compound; space group; case; functional; remark; result
tetragonal C2TaV; No. 123; substitutional Ti impurity at the Ta site (Ti_Ta), on 1 of 8 sublattice sites; DFT-r2SCAN; -; density of states N(E) averaged over approximately EF ± 0.4 eV 0.457 states/eV per atom
TiCrB; P-62m; Cl substituting for B (next to 6 Cr and 3 Ti), 16.7% Cl; DFT-PBE; -; "density of states N(E) averaged over approximately EF ± 0.4 eV 0.722 states/eV per atom; spin polarization P close to the Fermi level -16.76 %; M_tot per cell 5.926 μ_B; maximum local spin moment 1.002 μ_B"
cubic CoNi3Si8; No. 221; neutral Ni vacancy (V_Ni), 24 atoms/cell; DFT (LDA); -; density of states N(E) averaged over approximately EF ± 0.4 eV 0.243 states/eV per atom
rhombohedral CHf2N3Zr2; No. 166; neutral Zr vacancy (V_Zr), 32 atoms/cell; DFT-r2SCAN; -; density of states N(E) averaged over approximately EF ± 0.4 eV 0.230 states/eV per atom
InGaBAs3; P3m1; neutral Ga interstitial, 24-atom cell; DFT-PBEsol; -; density of states N(E) averaged over approximately EF ± 0.4 eV 0.185 states/eV per atom
Fe2P-type GePt2; -; -; BLYP; -; density of states N(E) averaged over approximately EF ± 0.4 eV 0.236 states/eV per atom
trigonal Mo2W; No. 164; -; BLYP; -; density of states N(E) averaged over approximately EF ± 0.4 eV 0.613 states/eV per atom
monoclinic InS2Se2Ta; No. 14; substitutional As impurity at the S site (As_S), 12.5% As doping; revPBE; doubtful: the average over energy may be far from the value at the Fermi level itself, and can even change the other way; density of states N(E) averaged over approximately EF ± 0.4 eV 0.292 states/eV per atom
GeC3Si12; Pm; -; GFN1-xTB (tight binding); -; "density of states N(E) averaged over approximately EF ± 0.4 eV 0.159 states/eV per atom; GH 48.83 GPa; modulus of elasticity (Hill average) 125.4 GPa; ω_max(Γ) of the simulation cell 733.5 1/cm; alloy formation enthalpy from the R3m parent compounds GeSi3 and CSi3 9.183 meV per atom"
hexagonal MoS4Zr; No. 187; neutral Mo-on-S antisite defect (Mo_S) (next to 3 Mo), 24 atoms/cell; optB88-vdW; doubtful: the average over energy may be far from the value at the Fermi level itself, and can even change the other way; density of states N(E) averaged over approximately EF ± 0.4 eV 0.496 states/eV per atom
hexagonal Ge2Hf3Rh3Si; No. 174; -; DFT (LDA); -; density of states N(E) averaged over approximately EF ± 0.4 eV 0.562 states/eV per atom
rhombohedral CdPbTe2; No. 166; neutral Cd vacancy (V_Cd), 28 atoms/cell; DFT-PBEsol; doubtful; density of states N(E) averaged over approximately EF ± 0.4 eV 0.312 states/eV per atom
HfCoNiSi2; C2/m; Al substituting for Si (next to 3 Co, 1 Ni and 1 Si), 1 in 12; DFT-r2SCAN; -; density of states N(E) averaged over approximately EF ± 0.4 eV 0.589 states/eV per atom
trigonal Ge6PbSi5; No. 156; -; WC; -; density of states N(E) averaged over approximately EF ± 0.4 eV 0.119 states/eV per atom
monoclinic ordered Ta0.5Nb0.5P; No. 8; neutral P vacancy (V_P) (site 6 of 6), 36 atoms/cell; DFT-r2SCAN; -; density of states N(E) averaged over approximately EF ± 0.4 eV 0.274 states/eV per atom
cubic CSi7; No. 215; neutral interstitial H atom (H_i), 32 atoms/cell; PBE+D2; doubtful; density of states N(E) averaged over approximately EF ± 0.4 eV 0.149 states/eV per atom
cubic CNb; No. 216; substitutional Al impurity at the Nb site (Al_Nb), on 1 of 16 sublattice sites; TPSS; -; density of states N(E) averaged over approximately EF ± 0.4 eV 0.470 states/eV per atom
hexagonal Cu2MoRu3; No. 187; -; DFT (LDA); -; density of states N(E) averaged over approximately EF ± 0.4 eV 1.049 states/eV per atom
orthorhombic C5GeSi6; No. 25; substitutional Ga impurity at the Si site (Ga_Si) (site 1 of 4), on 1 of 24 sublattice sites; DFT-PBEsol; -; density of states N(E) averaged over approximately EF ± 0.4 eV 0.063 states/eV per atom
hexagonal CInTi2; No. 194; substitutional Ag impurity at the In site (Ag_In), 25% Ag doping; DFT-r2SCAN; -; density of states N(E) averaged over approximately EF ± 0.4 eV 0.455 states/eV per atom
tetragonal AuNiO2; No. 115; substitutional Cl impurity at the O site (Cl_O) (next to 4 Ni), 25% Cl doping; BLYP; -; "density of states N(E) averaged over approximately EF ± 0.4 eV 0.588 states/eV per atom; spin polarization P close to the Fermi level -6.69 %; M_tot per cell 2.057 μ_B; maximum local spin moment 0.848 μ_B"
rhombohedral CoFe; No. 166; substitutional Cu impurity at the Fe site (Cu_Fe), on 1 of 16 sublattice sites; DFT-PBEsol; -; "density of states N(E) averaged over approximately EF ± 0.4 eV 1.144 states/eV per atom; spin polarization P close to the Fermi level -40.24 %; M_tot per cell 63.09 μ_B; maximum local spin moment 2.454 μ_B"
Si2GeC; P-4m2; -; DFT-PBEsol; -; "density of states N(E) averaged over approximately EF ± 0.4 eV 0.186 states/eV per atom; ω_max(Γ) of the simulation cell 612.3 1/cm"
orthorhombic Al6Mn; -; substitutional Ru impurity at the Mn site (Ru_Mn), on 1 of 4 sublattice sites; DFT-PBEsol; -; density of states N(E) averaged over approximately EF ± 0.4 eV 0.303 states/eV per atom
trigonal NbS3SeW; No. 156; neutral W-on-Se antisite defect (W_Se), 24 atoms/cell; GFN1-xTB (tight binding); doubtful: the average over energy may be far from the value at the Fermi level itself, and can even change the other way; density of states N(E) averaged over approximately EF ± 0.4 eV 0.554 states/eV per atom
orthorhombic MoS4Ta; No. 59; substitutional As impurity at the S site (As_S) (next to 1 Mo and 2 Ta), on 1 of 16 sublattice sites; PBE+D3(BJ); -; density of states N(E) averaged over approximately EF ± 0.4 eV 0.498 states/eV per atom
orthorhombic N2TaW; No. 25; neutral Ta-on-W antisite defect (Ta_W), 32 atoms/cell; DFT-r2SCAN; -; density of states N(E) averaged over approximately EF ± 0.4 eV 0.352 states/eV per atom
orthorhombic RhRu5; No. 25; substitutional Pt impurity at the Ru site (Pt_Ru) (site 4 of 7), 5% Pt doping; DFT-PBE; -; density of states N(E) averaged over approximately EF ± 0.4 eV 0.938 states/eV per atom
cubic AgMgSb; No. 216; substitutional Si impurity at the Sb site (Si_Sb), on 1 of 8 sublattice sites; DFT-PBEsol; -; density of states N(E) averaged over approximately EF ± 0.4 eV 0.156 states/eV per atom
hexagonal Al2CuN4Si; No. 187; substitutional Ni impurity at the Cu site (Ni_Cu), on 1 of 4 sublattice sites; DFT-PBE; doubtful; density of states N(E) averaged over approximately EF ± 0.4 eV 0.203 states/eV per atom
NiAs-type BiPt; -; substitutional Sb impurity at the Bi site (Sb_Bi), on 1 of 16 sublattice sites; DFT-PBE; -; density of states N(E) averaged over approximately EF ± 0.4 eV 0.454 states/eV per atom
orthorhombic Co5Mg12Ni; No. 21; -; DFT-PBEsol; -; "density of states N(E) averaged over approximately EF ± 0.4 eV 0.672 states/eV per atom; spin polarization P close to the Fermi level -29.64 %; maximum local spin moment 1.091 μ_B; alloy formation enthalpy from the P6222 parent compounds Mg2Ni and Mg2Co 6.372 meV per atom"